Calculated properties

| Crystal | Case | Theory | Mean Bader charge of Y [e] | Mean Bader charge of Zr [e] | Mean Bader charge of O [e] |
|---|---|---|---|---|---|
| Y-doped monoclinic ZrO₂ (P21/c) with Y on 6.25% of cation sites and charge-compensating vacancies on 1.56% of O sites | film constrained in plane to the (001) net of the polar phase, biaxially strained by +1%, own lowest-energy orientation, alloy modeled by one Zr₃₀Y₂O₆₃ SQS | r²SCAN+rVV10 | 2.24 | 2.68 | -1.35 |